Calculated properties

r2SCAN on HSE06 geometries gives a N_{Ga} center in wurtzite GaN (S = 1/2 center, net charge +1, symmetry ~C3v) a spin population summed over all Ga atoms of 0.08 electrons and a spin population summed over all N atoms of 0.92 electrons.
DD-PBE0 on HSE06 geometries gives vanadium (V, which isn't a vacancy) on Ga's site in InGaZnO4 in P2/m (Ga and Zn ordered in rows, charge +1, spin 1/2, about Cs symmetry) a spin population summed over all Ga atoms of 0.00 electrons, a spin population summed over all In atoms of 0.01 electrons, a spin population summed over all O atoms of 0.02 electrons, a spin population summed over all V atoms of 0.97 electrons and a spin population summed over all Zn atoms of 0.00 electrons.
DD-PBE0 on HSE06 geometries predicts that a Mg_{Ga} center in beta-Ga2O3 (net charge 0, electron spin 1/2, host Ga site with 6 bonds to O averaging 2.00 Å, symmetry close to C1) has a spin population summed over all Ga atoms of -0.01 electrons, a spin population summed over all Mg atoms of 0.00 electrons and a spin population summed over all O atoms of 1.02 electrons.